[HSE06] BaGeMg [P4/nmm] (remark: doubtful: it includes the strain energy of another functional's geometry): ΔHf = -0.61 eV per atom